Calculated properties

monoclinic zirconium oxide, Mg at the Zr position (MgZr), charge -1, spin 1/2, about C1 symmetry, nucleus: Zr with 7 O at 2.05 to 2.25 Å, 2.25 Å from the atom with the most spin / PBEsol on HSE06 geometries (remark: this charge is never the stable one; the isotropic part is numerically unsure by about 3 MHz; the isotropic part lacks core polarization) / isotropic ⁹¹Zr hyperfine coupling a 8.48 MHz
zirconium orthosilicate (ZrSiO₄) [I4₁/amd], Si vacancy (VSi), charge -1, spin 1/2, about C1 symmetry, nucleus: Zr with 8 O at 1.98 to 2.39 Å, 3.21 Å from the atom with the most spin / hybrid DFT (HSE06) (remark: the state is in doubt; the isotropic part is numerically unsure by about 3 MHz; the isotropic part lacks core polarization) / isotropic ⁹¹Zr hyperfine coupling a 3.47 MHz
HfZrO4 [Pc], La on Hf's site, polar orthorhombic phase, Hf and Zr in alternate (001) planes, charge +2, spin 3/2, about C1 symmetry, nucleus: Zr with 7 O at 2.03 to 2.28 Å, 7.65 Å from the atom with the most spin / PBEsol on HSE06 geometries (remark: a lower, rearranged state exists; the defect's images may have set the spin's place; the isotropic part is numerically unsure by about 3 MHz; the isotropic part lacks core polarization) / isotropic ⁹¹Zr hyperfine coupling a -2.80 MHz
alpha-quartz silicon dioxide [P3₂21], Zr-vacancy pair (ZrSi–VO), charge -1, spin 1/2, about C1 symmetry, nucleus: Zr with 3 O at 1.98 to 2.01 Å, part of the defect and with the most spin / hybrid DFT (HSE06) (remark: hardly checked against measurements for such a metal; much of the isotropic part may be the PAW potential's error; the isotropic part is numerically unsure by about 3 MHz; the orbital term is left out, and may be large; the isotropic part lacks core polarization) / isotropic ⁹¹Zr hyperfine coupling a 35.8 MHz